First-principles data

| Compound | System | Theory | Remark | Molecular E_ads, negative for exothermic adsorption [eV] |
|---|---|---|---|---|
| non-crystalline SiO2 with 4.1 surface OH groups per square nanometer | tricarbonyl(trimethylenemethane)ruthenium adsorbed on a full inhibitor layer of tris(dimethylamino)(methyl)silane (bound by SiMe(NMe2)3 + H* → SiC5H15N2* + C2H7N; 1.4 per nm²), in-plane cell area 1.45 nm² | HSE06-D3(BJ)//r2SCAN+rVV10 | not checked against measurements; one patch of a glass that a learned potential made; the slab has a lower form | -0.69 |
| non-crystalline Al2O3 with 7.2 surface OH groups per square nanometer | MoO2Cl2 adsorbed on a full inhibitor layer of ethanol (bound by EtOH + OH* → C2H5O* + H2O; 5.4 per nm²), in-plane cell area 1.11 nm² | r2SCAN+rVV10 | not checked against measurements; one patch of a glass that a learned potential made; the slab has a lower form | -0.90 |
| bare (110) face of tungsten | H2 adsorbed on a full inhibitor layer of aniline (bound by aniline → C6H6N* + ½ H2; 2.0 per nm²), in-plane cell area 1.48 nm² | optB88-vdW//r2SCAN+rVV10 | r2SCAN+rVV10 missed its lab check on layers' densities and losses; includes a rearrangement of the surface; the adsorbed molecule has a nearly broken bond | -0.19 |
| bare (110) face of molybdenum | (diisopropylamino)silane adsorbed on a full inhibitor layer of (dimethylamino)trimethylsilane (bound by SiMe3(NMe2) → SiC5H14N* + ½ H2; 2.0 per nm²), in-plane cell area 1.54 nm² | r2SCAN+rVV10 | not checked against measurements; its electronic state is in doubt | -0.41 |